BEEF-vdW on rev-vdW-DF2 geometries predicts that an ordered monolayer of the phosphonic acid C18H39O3P (R-PO(OH)2 → RPO3H* + ½ H2, R = octadecyl) on bare Ti(0001) surface (remark: this kind of calculation missed its lab check; r2SCAN+rVV10's magnetism here may be an artefact; at one density or more, without spin, though the layer may be magnetic; at one density or more, a packing that reacted further is lower, so the layer may not last; at one density or more, a packing with broken molecules is lower, so the layer may not last) has a packing density with the lowest energy per molecule (out of 3.37, 3.85 and 4.49) of 3.37 molecules/nm².
optB86b-vdW gives a 6-layer stack of MoS2 in AbA BcB AbA BcB CaC BcB stacking (sites lettered from the bottom, anions in capitals) (remark: not checked against measurements) a lattice constant (fixed at the lone layer's) of 3.161 Å, an electrostatic potential step (vacuum above minus below) of -59.5 mV and an out-of-plane 2D polarization (positive upward) of -0.527 pC/m.
HSE06 gives the V_Ge-F_i complex in Ge (germanium) (at the measured lattice, charge 0, spin 1/2, about Cs symmetry, nucleus: Ge with 3 Ge at 2.46 to 2.57 Å and 1 F at 2.82 Å, 3.75 Å from the atom with the most spin, mean of 2 alike) (remark: sensitive to the k-mesh; rough, as it's sensitive to the k-mesh; the isotropic part lacks core polarization) a principal ⁷³Ge hyperfine value (smallest in size) of -19.6 MHz, a principal ⁷³Ge hyperfine value (middle in size) of -20.6 MHz and a principal ⁷³Ge hyperfine value (largest in size) of -21.5 MHz.
r2SCAN with semicore states predicts that a Ga atom (bonded to 5 O at 1.90 to 2.18 Å) (the higher in coupling of 2 such) in a-InGaO (In:Ga = 1:2) (defect-free, quenched sample 4) (remark: such values missed their lab check; a learned potential made the glass) has a quadrupole coupling C_Q of ⁷¹Ga of -11.6 MHz.
r2SCAN on HSE06 geometries gives the Hg_Ge defect in rutile germania (space group P4_2/mnm, tetragonal) (charge -1, spin 1/2, about D2h symmetry, nucleus: Ge with 6 O at 1.86 to 1.91 Å, 5.77 Å from the atom with the most spin, mean of 2 alike) (remark: the sign means little, as η is near 1) a quadrupole coupling eQVzz/h of ⁷³Ge of -18.8 MHz.
r2SCAN+rVV10 predicts that the reaction BCl3 → BCl2* + Cl* (dissociative adsorption) on SiO2(0001) (α-quartz, bare, siloxane termination) (1.44 nm² cell) (remark: this method missed its lab check on barriers; another bond may react more easily; may be largely strain) has a reverse barrier of 0.45 eV.
r2SCAN ΔSCF gives the nearest metal to an H on metal at an O vacancy holding one H (charge +1) in amorphous Ga-Zn oxide (Ga:Zn = 1:5) (remark: not checked against measurements; a learned potential made the glass; without the cell's charged background, about 0.2 eV higher per unit of positive charge; some sites include a lasting rearrangement of the glass) a core-level Ga 2p binding-energy shift (relative to its element's mean in the defect-free film, mean over 10 sites where that is Ga) of 0.30 eV, a core-level Ga 2p binding-energy shift (relative to its element's mean in the defect-free film, lowest of 10 sites where that is Ga) of -0.51 eV, a core-level Ga 2p binding-energy shift (relative to its element's mean in the defect-free film, highest of 10 sites where that is Ga) of 0.68 eV, a core-level Zn 2p binding-energy shift (relative to its element's mean in the defect-free film, mean over 12 sites where that is Zn) of 0.34 eV, a core-level Zn 2p binding-energy shift (relative to its element's mean in the defect-free film, lowest of 12 sites where that is Zn) of -0.06 eV and a core-level Zn 2p binding-energy shift (relative to its element's mean in the defect-free film, highest of 12 sites where that is Zn) of 0.77 eV.
r²SCAN predicts that brittle cleavage along a (111) sheet of Sn solutes occupying Si lattice sites in CoSi2 (cobalt disilicide) (space group Fm-3m, cubic) (fluorite-type structure, 2.05 Sn per nm² or 1 per 4 primitive cells of the plane, neutral cell, cut between atomic planes 1.53 Å apart, with Si outermost on both sides, with Sn on the relaxed surface after cleaving) has a Bader charge of Sn of 0.45 e, a shortest Sn-Co distance of 2.545 Å and a height of Sn above the outermost host atom of 0.67 Å.